Simulation summary

| compound | space group | system | functional | remark | magnetization M [μB/atom] |
|---|---|---|---|---|---|
| NiPdPt2Co4O8 | C2/m | - | DFT-PBE | doubtful | 0.04 |
| VOBr | Pmmn | - | r²SCAN+rVV10 | - | 0.67 |
| Ni | Fm-3m | (001) surface, 10.4 Å film | DFT-PBEsol | - | 0.64 |
| CeRu2Si2 (100) surface | I4/mmm | 4.2 Å thin film | DFT-PBEsol | doubtful | 0.00 |